monoclinic BaH4O2I2 (space group C2/c, #15), S at the I position, 1 in 8 / BEEF-vdW / total spin moment ms of the cell 0.999 μ_B / highest spin moment of any atom 0.471 μ_B
tetragonal Ni-Au-Zn compound NiAuZn6 (space group P4/mmm, #123), neutral O interstitial, 32-atom cell / r2SCAN (remark: doubtful: the cell's symmetry or starting geometry may have kept it from a lower structure) / maximum host-atom displacement Δr_max 0.462 Å